Computed values

Within RPBE, ZrN (zirconium nitride) (Fm-3m) (under uniaxial strain perpendicular to (100), in-plane lattice parameters fixed) (remark: not checked against measurements; in r2SCAN an instability sets in before the peak) is found to have an ideal strength under uniaxial strain (first maximum of the true stress) of 28.2 GPa and an ε_eng at peak tensile stress of 13.1 %.